Calculated properties

HSE06//r2SCAN+rVV10 gives GaN(10-10) with one OH on each top Ga and one H on each top N, after adsorption of 6.1 HF per nm² (0.99 nm² surface cell) (remark: a rebuilt layer, which a real surface needn't reach) a highest occupied level of the slab's upper half (relative to vacuum) of -6.56 eV and a lowest unoccupied level of the slab's upper half (relative to vacuum) of -2.77 eV.
CCSD(T)//ωB97X-D3(BJ) predicts that the gas-phase abstraction Cu(Me-amd) + H → Cu(CH3NC(CH3)NCH2) + H2 (Me-amd: N,N'-dimethylacetamidinate) (remark: the same calculation in ωB97M-V missed its lab check on activation energies; its basis overbinds saddles with such heavy atoms, so the barrier is probably too low) has an activation enthalpy at 298 K (from separated reactants, doublet path) of -86.1 kJ/mol.
PBEsol ΔSCF on r2SCAN+rVV10 geometries gives a surface O atom (bonded to 3 Hf, and to Si of the adsorbate; 0.5 Å below the adsorbate-free surface's top heavy atom) beside intact adsorbed SiH2(NHtBu)2 on bare monoclinic HfO2(-111) (coverage 0.76 per nm²) (remark: its lab check passed, but had no case like this; at best metastable, as a reacted form is lower) a core-level O 1s binding energy (from the vacuum level of the adsorbate-free surface, calibrated to one measured line) of 536.37 eV and a core-level O 1s binding-energy shift (relative to the substrate's own line) of 0.72 eV.
rev-vdW-DF2//r2SCAN+rVV10 gives the reaction HCl(g) → Cl(surface) + 1/2 H2(g) on Cl adsorbed on clean Ge(100)-p(2×2) with tilted dimers, 9.4 atoms/nm² (1.28 nm² surface cell) (remark: r2SCAN+rVV10 missed its lab check on metals; a rebuilt layer, which a real surface needn't reach) a mean reaction energy (from zero up to this coverage) of -0.83 eV.
RPBE//rev-vdW-DF2 gives the reaction AlF* → Al* + F* on Al-terminated D023-ZrAl3(110) an activation barrier from the adsorbed reactant of 0.35 eV and an energy of the transition state relative to the gas-phase reactant of -1.16 eV.
r2SCAN+rVV10 predicts that monoclinic (P21/c) HfO2 with uncompensated vacancies on 3.12% of the O sites (clamped to the polar phase's (111) plane at 0% biaxial strain, in its own lowest orientation, Hf32O62 cell) (remark: not checked against measurements; the monoclinic phase is strongly distorted) has an energy relative to the polar Pca21 film of 52.8 meV per formula unit.
r2SCAN+rVV10 with HSE06 band edges gives a Mn_i center in monoclinic As2Te3 (μi = μi(pure element) for every species) (remark: a lower state may be missing; not checked against measurements) a formation energy with Fermi level in mid gap of -0.33 eV and a most stable charge with Fermi level in mid gap of 2 e.
HSE06 ΔSCF on r2SCAN geometries gives the Zn_Ga–C_O complex in β-Ga2O3 (C2/m) (charge +3, on the O site with 3 Ga at 1.84 to 1.94 Å and the Ga site with 4 O at 1.84 to 1.87 Å, atom: O with 1 C at 1.29 Å and 1 Ga at 2.12 Å, 1.3 Å from the defect) (remark: such values missed their lab check) a core-level O 1s binding-energy shift (relative to the same site in the perfect crystal) of 2.77 eV and a core-level O 1s binding-energy shift (relative to the mean over O's sites in the perfect crystal) of 2.87 eV.
r2SCAN+rVV10 predicts that the reaction InMe3 → InMe2* + Me* (dissociative adsorption) on bare WO3(001) slab of the monoclinic polymorph (1.08 nm² surface cell) (remark: this method missed its lab check on barriers; a higher saddle may lie on the way; a lower path may exist; the saddle covers only a later part of the step) has an activation barrier (from the start of the path) of 0.24 eV, a transition-state energy (relative to the separated reactants) of -0.86 eV and an overall barrier (largest rise from any state to a later one) of 0.24 eV.
HSE06-D3(BJ)//r2SCAN+rVV10 gives the reaction Ga(CH3)2* + H* → GaCH3* + CH4(g) (elimination from an adsorbed fragment; the group's CH3 leaves with the other site's H) at two bonded surface atoms (Al-H and N-Ga(CH3)2) on otherwise unpassivated AlN(10-10) surface (1.23 nm² surface cell) (remark: not checked against measurements; the forward barrier counts from a state in which a bond has already changed; the surface rearranged as it relaxed) an activation barrier (from an intermediate) of 1.67 eV and a reverse barrier (from the adsorbed products) of 0.92 eV.
r2SCAN+rVV10 gives a bilayer of SnSSe (S-Sn-Se from the bottom) on PtSe2 with its upper layer shifted 1/6 of the cell's long diagonal from AbC CbA stacking (sites lettered from the bottom, anions in capitals, strained to a common lattice, AbC AcB is at 1/3) (remark: not checked against measurements) an energy relative to AbC AcB stacking of 47.79 meV per unit cell, an interlayer spacing between the facing atomic planes of 3.492 Å and an electrostatic potential step (vacuum above minus below) of 356.7 mV.
r2SCAN+rVV10 gives the reaction Y-O + HBr → Y-Br + H-O of one molecule with one Y-O bond in Y2O3 (amorphous) (at one 2.2 Å bond picked for a low transition state, with the attacked Y bonded to 6 O, and the leaving O to 4 Y at angles of 92°, 113° and 136° to the bond, in the product) (remark: a learned potential made the glass; other bonds change too; the molecule falls apart with no barrier) a distance from the attacked Y to the leaving O of 4.63 Å, a distance from the attacked Y to the molecule's Br of 3.00 Å, a distance from the molecule's Br to the transferred H of 3.93 Å and a distance from the leaving O to the transferred H of 0.98 Å.
PW6B95-D3(BJ)//ωB97X-D3(BJ) gives the pre-reaction complex for the gas-phase abstraction reaction RuF5 + CH3 → RuF4 + CH3F (quintet) (remark: not checked against measurements) an enthalpy at 298 K relative to the separated reactants of -96.4 kJ/mol.
r2SCAN+rVV10 predicts that Fe_6 cluster on the clean GaAs(110) surface (most stable configuration found, no reaction with the surface) (remark: this method missed its lab check; a larger cell may hold a lower, longer shape; rests on an intact structure that is metastable against reacting with the surface) has a binding energy per atom against isolated adatoms (positive if bound) of 0.60 eV, an energy to detach one atom as an isolated adatom of 1.06 eV, an energy per atom relative to the bulk metal of 1.48 eV, a binding energy per atom against free atoms (positive if bound) of 3.40 eV and an energy to split into adsorbed clusters of 3 and 3 atoms of 1.20 eV.
r²SCAN gives Ag substituting for Cu at the (211) twin boundary in θ-CuAl2 (energetically preferred site, 0.74 nm² of boundary area per solute atom) a shortest Ag-Cu distance from the solute of 2.46 Å, a shortest Ag-Al distance from the solute of 2.62 Å, a Bader charge of the Ag solute of -1.51 e and a Voronoi volume of the Ag solute of 14.0 Å³.
HSE predicts that the S_Si–Ge_Si complex in diamond cubic Si (N↑ − N↓ equivalent to 1 μB at q = +1 and 0 μB at q = 0) has a transition level above valence band (+1/0) of 0.96 eV and a transition level below conduction band (+1/0) of 0.18 eV.